Computed values

According to r2SCAN+rVV10 with HSE06 band edges, a Mo(110) [Im-3m]/YScO<sub>3</sub>(100) [Pnma] Schottky contact (remark: this method failed a lab check: a barrier's change between two metals on one substrate) has an electron barrier height of 1.93 eV and a hole barrier height of 4.37 eV.
According to r2SCAN+rVV10, Pd<sub>7</sub>Se<sub>4</sub>(010) [P2<sub>1</sub>2<sub>1</sub>2] grown on SrSiO<sub>3</sub>(11-1) [C2/c] has a smallest cross-interface atomic separation of 2.11 angstrom and an interfacial dipole of 0.641 eV.
According to r2SCAN+rVV10, PbFCl-type LaSF has a shear modulus μ of 49 GPa and a modulus of elasticity of 127 GPa.
According to r2SCAN+rVV10 with HSE06 band edges, the SrCN<sub>2</sub>(01-12) [R-3m]/Mg<sub>2</sub>Ge(111) [Fm-3m] interface has a VBM of the film relative to the substrate of -3.12 eV and a CBM of the film relative to the substrate of 0.866 eV.
At the DFT-r2SCAN level, amorphous SiO2/HfO2 with an oxide layer of Pa (remark: a learned potential made the glass) shows a thickness increment Δt of 3.32 angstrom and a per-cation energy referenced to the corresponding crystalline oxide of 0.226 eV.
At the r2SCAN+rVV10 level, Pmn21 Ag3AsS4(110) on P63mc ZnO(10-10) shows a separation work of 0.705 J m-2, a smallest cross-interface atomic separation of 2.23 angstrom and an interfacial dipole of 0.0235 eV.
At the r2SCAN+rVV10 level, Ag(100) [Fm-3m] grown on AgCuS(110) [Cmcm], lattice match 3 (remark: this method failed a lab check: work of separation) shows a separation work of 1.35 J m-2.
According to r2SCAN+rVV10 with HSE06 band edges, the BaCu<sub>4</sub>S<sub>3</sub>(010) [Cmcm]/Si(100) [Fd-3m] interface, lattice match 2 has a VBM of the film relative to the substrate of -0.0469 eV and a CBM of the film relative to the substrate of -0.296 eV.
According to HSE06 + spin-orbit coupling, the In<sub>0.5</sub>Ga<sub>0.5</sub>As/InAs<sub>0.25</sub>P<sub>0.75</sub> heterojunction grown on InP(110) has a CBM of the second layer relative to the first layer of 0.210 eV, a VBM of the first layer relative to the second layer of 0.260 eV, a calculated bandgap of the first layer of 0.644 eV and a calculated bandgap of the second layer of 1.11 eV.
At the r2SCAN+rVV10 with HSE06 band edges level, the TlSbTe<sub>2</sub>(0001) [R-3m]/WSe<sub>2</sub>(0001) [P6<sub>3</sub>/mmc] interface shows a VBM of the film relative to the substrate of 1.12 eV and a CBM of the film relative to the substrate of -0.181 eV.
At the r2SCAN+rVV10 level, Na(110) [Im-3m] grown on FeBO<sub>3</sub>(10-14) [R-3c] shows a smallest cross-interface atomic separation of 2.15 angstrom and an interfacial dipole of -2.86 eV.
At the r2SCAN+rVV10 level, CsN<sub>3</sub>(101) [I4/mcm] grown on ZnO(10-10) [P6<sub>3</sub>mc] shows a separation work of 0.734 J m-2, a smallest cross-interface atomic separation of 2.13 angstrom and an interfacial dipole of -1.93 eV.
According to r2SCAN+rVV10, ZrSi<sub>2</sub>(001) [Cmcm] grown on TiO<sub>2</sub>(100) [P4<sub>2</sub>/mnm] (remark: this method failed a lab check: work of separation) has a separation work of 1.19 J m-2.
According to DFT-r2SCAN, Al1 Cu2 Ti1 (Fm-3m, cubic) has a shear modulus μ of 67 GPa and a modulus of elasticity of 175 GPa.
At the r2SCAN+rVV10 level, P4mm BaTiO3(100) on I41/amd Mg2NF(001) shows a separation work of 3.07 J m-2, a smallest cross-interface atomic separation of 1.96 angstrom and an interfacial dipole of 1.64 eV.
At the HSE06 + spin-orbit coupling level, the GaSb/Hg<sub>0.4375</sub>Mg<sub>0.5625</sub>Se heterojunction grown on ZnTe(110) (remark: this method failed a lab check: barrier for electrons) shows a CBM of the second layer relative to the first layer of -0.666 eV.
According to r2SCAN+rVV10, Ti<sub>3</sub>B<sub>4</sub>(001) [Immm] grown on YOF(0001) [R-3m] has a smallest cross-interface atomic separation of 2.13 angstrom and an interfacial dipole of 1.69 eV.
At the r2SCAN+rVV10 with HSE06 band edges level, a TmIn<sub>3</sub>(110) [Pm-3m]/CuInTe<sub>2</sub>(110) [I-42d] Schottky contact (remark: this method failed a lab check: a barrier's change between two metals on one substrate; 4f levels left out) shows an electron barrier height of 0.253 eV and a hole barrier height of 0.578 eV.
According to r2SCAN+rVV10 with HSE06 band edges, a MoSeTe/ZrS<sub>2</sub> van der Waals heterostructure (remark: unreliable, as it has next to no gap) has a CBM of the top layer relative to the bottom layer of 1.22 eV.
According to r2SCAN+rVV10, CdS(110) [F-43m] grown on Cs<sub>2</sub>ZrCl<sub>6</sub>(110) [Fm-3m] has a separation work of 0.143 J m-2, a smallest cross-interface atomic separation of 2.92 angstrom and an interfacial dipole of 0.357 eV.
According to r2SCAN+rVV10, HoAs(100) [Fm-3m] grown on W(110) [Im-3m], lattice match 4 has a separation work of 2.55 J m-2, a smallest cross-interface atomic separation of 2.55 angstrom and an interfacial contact potential of -0.948 eV.
According to r2SCAN+rVV10 with HSE06 band edges, the SnO(001) [P4/nmm]/BaTiO<sub>3</sub>(210) [P4mm] interface has a VBM of the film relative to the substrate of 3.03 eV and a CBM of the film relative to the substrate of -0.0159 eV.
At the DFT-r2SCAN level, Al1 F3 (P4/nmm, tetragonal) shows a calculated band gap E<sub>g</sub> of 8.61 eV. In the lab, Al1 F3 (R-3c) shows a band gap of 11.0 eV (approximate value).
According to r2SCAN+rVV10, SrPd<sub>2</sub>(111) [Fd-3m] grown on Ca<sub>2</sub>SnO<sub>4</sub>(010) [Pbam] (remark: this method failed a lab check: work of separation) has a separation work of 2.06 J m-2.